Relaxed structures from a DFT study of B in place of Zn at the 180° domain wall on (21-30) in wurtzite ZnO

They can include metastable forms and reference structures, such as a clean host or a free molecule. Learned potentials proposed many of the starting structures, and made any amorphous part.

The defect with the wall at one place (BO108Zn107, charge +1), relaxed in r2SCAN+rVV10:
216
Lattice="10.3901 0 0 0 8.5351 0 -0.0003 3.0373 28.6637" pbc="T T T"
O 2.864 0.242 0.39
O 8.062 0.243 0.394
Zn 4.894 0.252 0.398
Zn 10.091 0.252 0.402
O 0.267 2.068 0.762
Zn 2.297 2.053 0.76
O 5.463 2.065 0.757
Zn 7.494 2.054 0.764
O 2.863 5.733 1.469
Zn 4.892 5.737 1.478
O 8.062 5.735 1.473
Zn 10.089 5.736 1.486
O 0.289 7.566 1.812
Zn 2.266 7.559 1.79
O 5.485 7.565 1.804
Zn 7.462 7.56 1.793
O 2.885 2.684 2.514
Zn 4.86 2.686 2.502
O 8.082 2.685 2.518
Zn 10.056 2.685 2.511
O 0.288 4.513 2.891
Zn 2.264 4.514 2.862
O 5.485 4.512 2.875
Zn 7.462 4.515 2.866
O 2.883 8.173 3.569
Zn 4.857 8.176 3.564
O 8.08 8.174 3.572
Zn 10.053 8.176 3.575
O 0.285 1.472 3.945
Zn 2.26 1.466 3.922
O 5.482 1.47 3.929
Zn 7.457 1.467 3.926
O 2.882 5.118 4.642
Zn 4.857 5.121 4.631
O 8.081 5.119 4.645
Zn 10.054 5.118 4.654
O 0.286 6.956 4.999
Zn 2.262 6.953 4.97
O 5.482 6.954 4.982
Zn 7.458 6.954 4.974
O 2.881 2.078 5.696
Zn 4.857 2.078 5.681
O 8.079 2.078 5.7
Zn 10.053 2.079 5.7
Zn 2.257 3.907 6.046
O 0.281 3.91 6.097
O 5.481 3.907 6.057
Zn 7.458 3.908 6.052
O 2.881 7.56 6.75
Zn 4.857 7.561 6.734
O 8.079 7.563 6.753
Zn 10.052 7.562 6.753
O 0.28 0.862 7.137
Zn 2.256 0.855 7.089
O 5.479 0.857 7.105
Zn 7.453 0.857 7.097
O 2.873 4.514 7.83
Zn 4.851 4.517 7.805
O 8.081 4.514 7.833
Zn 10.055 4.514 7.859
Zn 2.252 6.351 8.149
O 5.48 6.347 8.165
Zn 7.456 6.349 8.153
O 0.278 6.359 8.202
O 2.875 1.463 8.867
Zn 4.851 1.464 8.85
O 8.068 1.468 8.88
Zn 10.038 1.47 8.882
Zn 2.251 3.287 9.214
O 5.467 3.295 9.232
Zn 7.44 3.296 9.221
O 0.274 3.291 9.32
O 2.874 6.963 9.93
Zn 4.852 6.959 9.909
O 8.076 6.964 9.935
Zn 10.05 6.987 9.949
Zn 2.25 8.791 10.266
O 5.467 8.789 10.289
Zn 7.441 8.791 10.279
O 0.272 8.835 10.36
O 2.849 3.866 11.015
Zn 4.839 3.879 10.986
O 8.081 3.907 11
Zn 10.037 3.91 11.06
O 0.3 5.727 11.343
Zn 2.273 5.723 11.303
O 5.451 5.72 11.328
Zn 7.42 5.735 11.302
Zn 4.838 9.41 12.033
O 2.844 9.42 12.051
O 8.088 9.386 12.061
Zn 10.044 9.401 12.122
Zn 2.179 2.689 12.414
O 5.557 2.681 12.391
Zn 7.519 2.683 12.4
O 0.142 2.8 12.764
O 2.855 6.289 13.107
Zn 4.844 6.314 13.093
O 8.085 6.323 13.073
Zn 10.038 6.267 13.085
O 0.3 8.091 13.446
Zn 2.279 8.131 13.415
Zn 7.42 8.14 13.426
O 5.452 8.153 13.424
O 2.933 3.283 14.112
Zn 4.883 3.287 14.128
O 8.51 3.296 14.121
B 10.039 3.277 14.128
O 0.154 4.701 14.392
Zn 2.184 5.04 14.459
O 5.567 5.089 14.469
Zn 7.531 5.071 14.467
Zn 10.062 8.86 15.14
O 0.136 2.331 15.198
O 2.882 8.807 15.167
Zn 4.874 8.817 15.192
O 8.106 8.793 15.161
Zn 2.259 2.076 15.443
O 5.59 2.075 15.47
Zn 7.607 2.103 15.479
Zn 10.099 5.74 16.136
O 2.825 5.703 16.163
Zn 4.884 5.741 16.189
O 8.093 5.755 16.185
Zn 2.328 7.531 16.543
O 0.284 7.566 16.464
Zn 7.486 7.556 16.549
O 5.451 7.551 16.553
Zn 0.241 2.739 17.268
O 2.241 2.655 17.283
Zn 5.563 2.697 17.349
O 7.591 2.717 17.328
Zn 2.882 4.452 17.703
O 4.904 4.483 17.687
Zn 8.12 4.535 17.737
O 10.149 4.546 17.674
Zn 0.307 8.157 18.382
O 2.328 8.157 18.384
Zn 5.496 8.178 18.432
O 7.522 8.179 18.399
O 10.111 10.002 18.64
Zn 2.918 9.991 18.702
O 4.896 10.013 18.707
Zn 8.133 9.995 18.739
O 2.316 5.11 19.433
Zn 5.515 5.12 19.448
Zn 0.346 5.133 19.456
O 7.492 5.135 19.454
Zn 2.93 6.944 19.803
O 4.902 6.949 19.802
Zn 8.121 6.964 19.814
O 10.098 6.96 19.779
Zn 0.333 10.604 20.459
O 2.306 10.599 20.463
Zn 5.526 10.607 20.503
O 7.502 10.608 20.485
O 10.098 3.895 20.83
Zn 2.933 3.887 20.864
O 4.905 3.899 20.851
Zn 8.123 3.901 20.869
Zn 0.332 7.563 21.567
O 2.304 7.552 21.553
Zn 5.528 7.557 21.582
O 7.501 7.562 21.567
Zn 2.923 9.389 21.904
O 4.9 9.391 21.902
Zn 8.123 9.396 21.92
O 10.1 9.401 21.876
Zn 0.327 4.502 22.614
O 2.302 4.503 22.608
Zn 5.526 4.506 22.628
O 7.501 4.509 22.617
Zn 2.925 6.335 22.979
O 4.9 6.336 22.975
Zn 8.124 6.34 22.986
O 10.099 6.337 22.96
Zn 0.327 9.993 23.67
O 2.303 9.99 23.664
Zn 5.521 9.993 23.684
O 7.499 9.993 23.676
Zn 2.927 3.286 24.031
O 4.901 3.29 24.028
Zn 8.124 3.289 24.038
O 10.097 3.29 24.022
Zn 0.331 6.944 24.738
O 2.304 6.94 24.734
Zn 5.526 6.945 24.747
O 7.5 6.943 24.741
Zn 2.928 8.772 25.088
O 4.902 8.775 25.091
Zn 8.126 8.773 25.096
O 10.1 8.777 25.082
Zn 0.327 3.894 25.801
O 2.302 3.896 25.788
Zn 5.522 3.895 25.805
O 7.498 3.898 25.794
O 10.098 5.727 26.15
Zn 2.926 5.724 26.16
O 4.901 5.725 26.153
Zn 8.123 5.726 26.165
Zn 0.325 9.384 26.866
O 2.302 9.378 26.853
Zn 5.522 9.384 26.87
O 7.5 9.379 26.86
Zn 2.894 11.205 27.184
O 4.922 11.208 27.195
Zn 8.091 11.207 27.189
O 10.12 11.21 27.196
O 2.325 6.342 27.907
O 7.523 6.345 27.912
Zn 0.295 6.356 27.905
Zn 5.492 6.356 27.905
Zn 2.893 8.157 28.262
O 4.923 8.168 28.272
Zn 8.091 8.159 28.268
O 10.122 8.17 28.276

The defect with the wall at one place (BO108Zn107, charge +1), relaxed in r2SCAN+rVV10:
216
Lattice="10.3901 0 0 0 8.5351 0 -0.0003 3.0373 28.6637" pbc="T T T"
O 2.857 0.246 0.393
O 8.055 0.245 0.394
Zn 4.888 0.255 0.401
Zn 10.085 0.254 0.401
O 0.26 2.07 0.76
Zn 2.29 2.057 0.761
O 5.458 2.068 0.758
Zn 7.489 2.057 0.763
O 2.858 5.738 1.471
Zn 4.887 5.74 1.48
O 8.056 5.738 1.473
Zn 10.084 5.739 1.485
O 0.284 7.569 1.812
Zn 2.26 7.563 1.793
O 5.481 7.568 1.806
Zn 7.458 7.564 1.795
O 2.882 2.689 2.513
Zn 4.856 2.689 2.502
O 8.078 2.689 2.516
Zn 10.052 2.688 2.509
O 0.284 4.517 2.89
Zn 2.26 4.519 2.864
O 5.482 4.516 2.876
Zn 7.458 4.519 2.867
O 2.881 8.177 3.571
Zn 4.855 8.18 3.567
O 8.078 8.178 3.572
Zn 10.05 8.179 3.575
O 0.283 1.476 3.942
Zn 2.258 1.471 3.922
O 5.48 1.474 3.929
Zn 7.455 1.471 3.925
O 2.882 5.122 4.643
Zn 4.856 5.125 4.633
O 8.08 5.123 4.644
Zn 10.053 5.122 4.653
O 0.286 6.96 4.998
Zn 2.261 6.957 4.972
O 5.482 6.958 4.983
Zn 7.458 6.958 4.975
O 2.882 2.083 5.694
Zn 4.858 2.082 5.681
O 8.08 2.082 5.698
Zn 10.053 2.083 5.698
Zn 2.258 3.911 6.047
O 0.282 3.914 6.095
O 5.482 3.911 6.058
Zn 7.458 3.912 6.051
Zn 4.859 7.564 6.736
O 2.883 7.564 6.751
O 8.08 7.566 6.753
Zn 10.053 7.566 6.752
O 0.282 0.866 7.133
Zn 2.258 0.859 7.087
O 5.481 0.86 7.104
Zn 7.454 0.861 7.094
O 2.875 4.518 7.83
Zn 4.853 4.52 7.807
O 8.084 4.516 7.832
Zn 10.058 4.517 7.857
O 0.28 6.362 8.2
Zn 2.254 6.353 8.15
O 5.483 6.35 8.166
Zn 7.458 6.351 8.153
Zn 4.853 1.468 8.849
O 2.878 1.468 8.865
O 8.071 1.471 8.876
Zn 10.041 1.474 8.877
Zn 2.255 3.292 9.217
O 5.469 3.298 9.235
Zn 7.442 3.298 9.22
O 0.277 3.295 9.317
O 2.876 6.965 9.931
Zn 4.853 6.96 9.911
O 8.079 6.963 9.936
Zn 10.053 6.988 9.949
Zn 2.25 8.793 10.261
O 5.469 8.791 10.285
Zn 7.442 8.791 10.271
O 0.273 8.837 10.353
O 2.852 3.87 11.017
Zn 4.843 3.882 10.99
O 8.081 3.906 11
Zn 10.037 3.913 11.055
O 0.302 5.729 11.343
Zn 2.275 5.726 11.307
O 5.452 5.723 11.332
Zn 7.422 5.734 11.303
O 2.843 9.424 12.043
Zn 4.835 9.412 12.026
O 8.085 9.384 12.053
Zn 10.04 9.402 12.113
Zn 2.182 2.691 12.418
O 5.556 2.68 12.398
Zn 7.521 2.681 12.401
O 0.14 2.797 12.759
O 2.853 6.296 13.113
Zn 4.844 6.313 13.1
O 8.084 6.319 13.078
Zn 10.039 6.262 13.089
O 0.294 8.093 13.436
Zn 2.273 8.141 13.411
Zn 7.412 8.136 13.411
O 5.444 8.158 13.422
O 2.915 3.282 14.12
Zn 4.863 3.294 14.123
O 8.507 3.284 14.117
B 10.032 3.282 14.112
O 0.143 4.697 14.386
Zn 2.174 5.043 14.457
O 5.571 5.086 14.468
Zn 7.534 5.058 14.461
O 8.091 8.791 15.145
Zn 10.046 8.844 15.128
O 0.146 2.327 15.197
O 2.858 8.828 15.161
Zn 4.849 8.812 15.184
Zn 2.189 2.1 15.485
O 5.567 2.084 15.499
Zn 7.53 2.089 15.493
O 2.869 5.707 16.164
Zn 4.863 5.731 16.208
O 8.103 5.724 16.208
Zn 10.059 5.711 16.195
Zn 2.319 7.54 16.521
Zn 7.486 7.549 16.527
O 0.275 7.554 16.451
O 5.456 7.554 16.537
O 2.837 2.667 17.215
Zn 4.894 2.698 17.24
O 8.086 2.723 17.23
Zn 10.085 2.767 17.168
O 0.318 4.534 17.574
Zn 2.349 4.497 17.621
O 5.441 4.514 17.612
Zn 7.47 4.515 17.621
O 2.329 8.139 18.373
Zn 0.306 8.155 18.365
Zn 5.515 8.175 18.417
O 7.545 8.173 18.378
O 10.172 10.003 18.636
O 4.923 9.986 18.739
Zn 8.133 9.98 18.744
Zn 2.899 9.952 18.755
Zn 0.326 5.127 19.474
O 2.351 5.114 19.462
Zn 5.493 5.126 19.5
O 7.52 5.128 19.464
Zn 2.939 6.943 19.803
Zn 8.129 6.949 19.798
O 4.912 6.956 19.799
O 10.107 6.953 19.766
Zn 0.335 10.597 20.451
O 2.307 10.593 20.485
Zn 5.543 10.599 20.501
O 7.52 10.601 20.475
O 10.105 3.888 20.83
Zn 2.936 3.881 20.87
O 4.909 3.885 20.864
Zn 8.13 3.899 20.861
Zn 0.337 7.56 21.559
O 2.308 7.554 21.554
Zn 5.536 7.561 21.583
O 7.509 7.559 21.554
Zn 2.933 9.383 21.923
O 4.908 9.391 21.91
Zn 8.129 9.388 21.92
O 10.104 9.396 21.875
Zn 0.331 4.498 22.618
O 2.303 4.499 22.615
Zn 5.531 4.503 22.64
O 7.504 4.502 22.614
Zn 2.925 6.332 22.978
O 4.902 6.334 22.97
Zn 8.123 6.335 22.978
O 10.099 6.335 22.953
Zn 0.325 9.989 23.668
O 2.301 9.988 23.674
Zn 5.522 9.992 23.692
O 7.499 9.99 23.673
Zn 2.925 3.284 24.039
O 4.898 3.288 24.036
Zn 8.123 3.286 24.038
O 10.096 3.287 24.022
Zn 0.326 6.942 24.733
O 2.3 6.939 24.733
Zn 5.522 6.944 24.745
O 7.497 6.94 24.733
Zn 2.923 8.769 25.095
O 4.897 8.773 25.095
Zn 8.121 8.77 25.095
O 10.095 8.774 25.081
Zn 0.321 3.893 25.802
O 2.296 3.897 25.794
Zn 5.517 3.895 25.811
O 7.493 3.897 25.793
O 10.091 5.726 26.146
Zn 2.92 5.725 26.161
O 4.895 5.726 26.153
Zn 8.116 5.726 26.162
Zn 0.318 9.383 26.865
O 2.295 9.378 26.858
Zn 5.515 9.384 26.873
O 7.493 9.378 26.858
Zn 2.887 11.205 27.189
O 4.916 11.208 27.199
Zn 8.084 11.206 27.189
O 10.112 11.209 27.196
O 2.317 6.345 27.907
O 7.516 6.346 27.909
Zn 0.287 6.357 27.902
Zn 5.485 6.358 27.905
Zn 2.885 8.159 28.266
O 4.916 8.168 28.275
Zn 8.084 8.16 28.268
O 10.114 8.17 28.275
